Simulation summary

Si in Fd-3m, interstitial Ar at the full screw dislocation core, Burgers vector 1/2⟨110⟩, line along ⟨110⟩, core structure: glide set, reconstructed with a double period, one defect per 15.4 Å of line by r2SCAN -> d_min(Ar–X) in bulk, X = any neighboring atom, charge state 0 2.55 Å, Lowdin charge of Ar, bulk defect in charge state 0 0.30 e, relaxation volume in the bulk, charge state 0 25.0 Å3